Calculated properties

crystal & symmetry & system & theory & result \\
\hline
Hg3Zn4S7 & I-4m2, #119 & substitutional Cl on the S site (site 2 of 4), on 1 of 14 sublattice sites & r²SCAN & lattice constant a 3.950 Å; unit cell dimension c 40.69 Å; average distance from the impurity site to the 4 nearest atoms 2.735 Å; volumetric strain based on volume per atom 2.557 % \\
BaZrO3 & I4/mcm & Ga substituting for Zr, 1 in 6 & GGA-PBEsol & lattice constant a 5.866 Å; unit cell dimension c 8.304 Å; average distance from the impurity site to the 6 nearest atoms 2.032 Å; volumetric strain based on volume per atom -1.974 % \\
BaPt2Al2 & I4/mmm, #139 & substitutional Pd on the Pt site, 10% Pd-doped & r²SCAN & lattice constant a 4.234 Å; unit cell dimension c 12.12 Å; average distance from the impurity site to the 4 nearest atoms 2.540 Å; volumetric strain based on volume per atom 0.302 % \\
YbHg2 & P6/mmm, #191 & substitutional Ta on the Yb site, on 1 of 12 sublattice sites & r²SCAN & lattice constant a 4.889 Å; unit cell dimension c 3.445 Å; average distance from the impurity site to the 14 nearest atoms 3.242 Å; volumetric strain based on volume per atom -2.168 % \\
ordered MgBr0.5I1.5 & Pm, #6 & - & r2SCAN+D3(BJ) & lattice constant a 6.807 Å; cell parameter along the b axis 4.084 Å; unit cell dimension c 7.048 Å \\
ordered In0.75Al0.25As & Amm2, #38 & - & r²SCAN & lattice constant a 4.242 Å; cell parameter along the b axis 8.483 Å; unit cell dimension c 11.99 Å \\
Ta8Cr15Mo & R-3m, #166 & - & r²SCAN & lattice constant a 9.790 Å; unit cell dimension c 12.02 Å \\
ordered Ta0.25Nb0.75Fe2 & R3m, #160 & - & r²SCAN & lattice constant a 4.868 Å; unit cell dimension c 23.84 Å \\
copper germanium sulphide & Imm2, #44 & - & r²SCAN & lattice constant a 3.749 Å; cell parameter along the b axis 11.10 Å; unit cell dimension c 5.276 Å \\
NbAu2 & P6/mmm, #191 & substitutional Pt on the Au site, 5.56% Pt-doped & r²SCAN & lattice constant a 4.651 Å; unit cell dimension c 2.743 Å; average distance from the impurity site to the 11 nearest atoms 2.847 Å; volumetric strain based on volume per atom -0.492 % \\
Sc4Pt3Ag & R-3m & - & r²SCAN & lattice constant a 4.679 Å; unit cell dimension c 22.97 Å \\
Hf4Zr2Ti2AsS15 & P1, #1 & - & r2SCAN+D3(BJ) & lattice constant a 7.182 Å; cell parameter along the b axis 7.186 Å; unit cell dimension c 12.02 Å \\